First-principles data

| Crystal | Space group | System | Theory | Remark | Result |
|---|---|---|---|---|---|
| Rb2HgH4 | Fddd | (011)-oriented surface | DFT (r2SCAN) | - | surface energy σ 0.17 J/m^2 |
| HP2O3 | P1 | (001) surface | DFT (r2SCAN) | - | surface energy σ 0.01 J/m^2 |
| gallium orthovanadate | R-3 | - | r2SCAN+rVV10 | - | formation energy per atom -2.26 eV/atom |
| ordered Hf0.5Ti0.5B2 | P6/mmm | - | DFT (r2SCAN) | - | formation energy per atom -1.08 eV/atom |
| Na4Ag2MnCl8 | C2/m | - | hybrid DFT (HSE06) | - | calculated bandgap 4.59 eV |
| Sr2SnSe5 | P21212 | - | r2SCAN+rVV10 | - | net magnetization 0.00 Bohr magnetons per atom |
| Dy3Rh4Ge13 | Pm-3n | - | DFT (r2SCAN) | 4f moments left out | net magnetization 0.00 Bohr magnetons per atom |
| TlInTeO6 | P321 | (01-11)-oriented surface | r2SCAN+rVV10 | may be polar | surface energy σ 1.35 J/m^2 |